Simulation summary

formula; symmetry; system; theory; remark; result
the gas-phase dissociation Al(C5Me5) → Al + C5Me5; -; -; B2GP-PLYP-D3(BJ)//ωB97X-D3(BJ); not checked against measurements; bond cleavage energy at 0 K 3.85 eV
Cu2O(100) slab with 5.6 bridge-bonded OH per nm² (native Cu oxide model); -; TiCl4 adsorbed, lateral cell area: 1.43 nm²; r2SCAN+rVV10; "not checked against measurements; includes a rearrangement of the surface"; adsorption energy for molecular (undissociated) adsorption, negative if favorable -1.32 eV
the reaction SiHF2* → SiHF* + F* on Mo(110); -; -; optB88-vdW//rev-vdW-DF2; not checked against measurements; energy of reaction with all species adsorbed separately -0.10 eV
IrH3 → IrH2 + H (gas phase); -; -; B2GP-PLYP-D3(BJ)//ωB97X-D3(BJ); not checked against measurements; bond cleavage energy at 0 K 3.13 eV
the gas-phase dissociative electron attachment e⁻ + ZrClBr → ZrCl⁻ + Br; -; -; r2SCAN-D4//ωB97X-D3(BJ); not checked against measurements; thermodynamic energy threshold E_thr at 0 K 3.75 eV
full-Heusler Ni2HfSn; Fm-3m; r2SCAN lattice parameters and atomic positions; LAK + Boltzmann transport with a constant mean free path; not checked against measurements; "three-axis-averaged transverse orbital Δρ/ρ(0) at Bℓ = 100 T nm (ℓ the mean free path) 0.64 %; three-axis-averaged transverse orbital Δρ/ρ(0) at Bℓ = 1000 T nm (ℓ the mean free path) 40 %; longitudinal Lorentz-force magnetoresistance Δρ/ρ_0 (three-axis mean, B × mean free path = 100 T nm) 0.15 %; longitudinal Lorentz-force magnetoresistance Δρ/ρ_0 (three-axis mean, B × mean free path = 1000 T nm) 2.5 %"
organosilicate glass (SiCOH) with CH2 as a quarter of its bridges (modelled as Si32C16O48H32); -; reaction Si-O + H2O → Si-OH + H-O of one molecule with one Si-O bond, at one 1.63 Å bond picked as typical, with the attacked Si bonded to 4 O, and the leaving O to 2 Si at an angle of 144° to the bond; r2SCAN+rVV10; "this method missed its lab check on reaction energies; the glass is a bond-switching model"; energy of reaction from the separated gas molecule and glass, negative when energetically favored 0.57 eV
amorphous InGaZnO4 (cooled at 270 K/ps); -; "O atom (bonded to 3 In and 1 Zn; 3.53 Å from the defect) at interstitial H (charge +1; as a hydroxyl; nearest metals In at 2.5 Å, Zn at 2.5 Å, Zn at 2.7 Å, Zn at 2.7 Å and In at 2.7 Å)"; LAK on r2SCAN geometries; "such values missed their lab check; a learned potential made the glass"; ¹⁷O C_Q 1.69 MHz
conversion of surface-bound SiH4 to surface-bound SiH3 and one H adatom on Rh(111) with acac preadsorbed at an areal density of 1.9 nm⁻²; -; 1.57 nm² cell, acac: acetylacetonate; rev-vdW-DF2; "this method missed its lab check on clean surfaces' barriers; any barrier to entering the layer is left out; the saddle is mainly another motion than the bond's breaking"; TS energy vs. gas-phase reactant -0.38 eV
Si(100)-(2×1) with each dimer carrying OH on one atom and H on the other, OH always on the same side of the row; -; reaction O-H* + HfCl4 → O-HfCl3* + HCl (first ligand exchange), 1.18 nm² slab cell; transition-state theory on rev-vdW-DF2//r2SCAN+rVV10; r2SCAN+rVV10 missed its lab check on barriers; "log10 of the gas-surface reaction rate in s⁻¹ per free site at a reactant gas pressure of 1 Torr and 300 °C 4.0; log10 of the gas-surface reaction rate in s⁻¹ per free site at a reactant gas pressure of 1 Torr and 400 °C 3.5; lg(k/s⁻¹), adsorbed state → TS, at 100 °C 5.7; lg(k/s⁻¹), adsorbed state → TS, at 200 °C 7.2; lg(k/s⁻¹), adsorbed state → TS, at 300 °C 8.2; lg(k/s⁻¹), adsorbed state → TS, at 400 °C 8.9"
gaseous Ir(OH)3⁺; -; doublet, cation of: trihydroxoiridium; ωB97X-D3(BJ); -; "distance from the Ir centre to the nearest ligand O atom 1.792 Å; longest center-to-ligand Ir–O distance 1.807 Å; O-Ir-O bond angle (min.) 116 °; largest angle subtended at Ir by two O atoms 122 °"
aluminum-doped wurtzite Zn0.67Mg0.33O (12.5% of the cation sites) with 6.25% compensating cation vacancies; -; cell and ions relaxed to zero stress, one Zn23Mg16Al6O48 SQS cell, single ferroelectric domain; GGA-PBEsol; not checked against measurements; "piezoelectric stress coefficient e33 1.56 C/m2; piezoelectric stress coefficient e31 -0.59 C/m2; piezoelectric stress coefficient e15 -0.42 C/m2; clamped-film piezoelectric coefficient e31,f -1.49 C/m2"